Simulation summary

amorphous InGaZnO4, O atom (bonded to 3 In; 2.62 Å from the defect) at interstitial H (charge +1; as a hydroxyl; nearest metals Ga at 2.5 Å, In at 2.7 Å, In at 2.8 Å, Ga at 3.1 Å and In at 3.1 Å) | r²SCAN (remark: such values missed their lab check; a learned potential made the glass) | nuclear quadrupole coupling constant C_Q of ¹⁷O 5.09 MHz | electric field gradient asymmetry parameter 0.48